First-principles data

Ag2 Cd1 Si1 Te4 (I4̄2m); r2SCAN+rVV10 (remark: without LO-TO splitting); ω_max(Γ): 352 cm-1
STO (P2₁/m), hole transport; r2SCAN + spin-orbit coupling; maximum power factor divided by relaxation time at 300 K: 17 ×10¹⁰ W/(m K² s); maximum power factor divided by relaxation time at 600 K: 28 ×10¹⁰ W/(m K² s); maximum power factor divided by relaxation time at 900 K: 29 ×10¹⁰ W/(m K² s)
β-NaFeO2-type lithium indium selenide; r²SCAN; powder d_eff: 10.3 pm/V; d_max for E(2ω) ∥ E(ω): 21.2 pm/V; Miller's delta: 0.129 pm/V
Ag1 O2 Y1 (P6₃/mmc), absolute temperature 600 K; r²SCAN; lattice thermal conductivity along the a axis: 6.2 W/(m K); κL along b: 6.2 W/(m K); κ_lat (c axis): 11 W/(m K)
Gd3InO6 (R-3); r²SCAN; average linear thermal expansivity at T = 300 K: 6.4 ppm/°C; average linear CTE (300–1000 K): 7.5 ppm/°C; fully quasi-harmonic thermal expansion coefficient at 300 K: 6.6 ppm/°C; average Gruneisen parameter at 300 K: 1.22; isochoric temperature derivative of pressure at 300 K: 2.8 MPa/K; zero-point lattice expansion ΔV/V: 0.57 % of volume
Pt2 Te3 (R3̄m); PBEsol + spin-orbit coupling; plasma frequency: 3.5 eV; root-mean-square Fermi velocity: 0.64 ×10⁶ m/s; total DOS at the Fermi level (both spins): 0.27 per eV per atom; electron-phonon interaction constant λel-ph: 0.25; transport electron-phonon coupling constant: 0.23; phonon energy at which the cumulative transport electron-phonon coupling reaches half its total: 12 meV
Ca4SbNTe (Cmcm), at 300 K; r2SCAN+rVV10; 50% thermal conductivity accumulation frequency at 100 nm grain size: 64 cm-1; 90% thermal conductivity accumulation frequency at 100 nm grain size: 253 cm-1
Cd1 Mg1 O4 Zn2 (I4̄2m); r²SCAN; maximum thickness-shear electromechanical coupling coefficient k²: 15.4 %; largest thin-film piezoelectric coefficient e31,f: 0.95 C/m2; highest figure of merit for piezoelectric energy harvesting: 11.3 GPa